crystal  symmetry  functional  max. atomic moment [μ_B]  saturation magnetisation μ_0M_s [T]  ferromagnetic stabilization energy relative to the lowest competing magnetic order [meV per magnetic atom]
CoNiSe$_2$  P$\bar{3}$m1  r2SCAN  2.23  0.18  -161